When In3AsS2 (Immm) is calculated with PBEsol, the atomic volume is 22 Å^3/atom.
We ran MACE-MPA-0 (machine-learned potential) on a sheet of Pd3NiSe8 (C2/m) (1 layer) (remark: doubtful: it includes the strain energy of another functional's geometry) and found that its enthalpy of formation is -0.2 eV atom⁻¹.
We ran MS1 on Ta₂Nb₂N₅ (Cm) (remark: doubtful: it includes the strain energy of another functional's geometry) and found that its mixing energy relative to Ta₄N₅ and Nb₄N₅ in the I4/m structure is -10.85 meV/atom.
We ran PBEsol on the neutral scandium vacancy (V_Sc) (6-fold site) in Sc₆InS₄ (P2₁/m) (supercell of 44 atoms) and found that its density of states within about 0.4 eV of the Fermi energy is 0.532 states/eV per atom.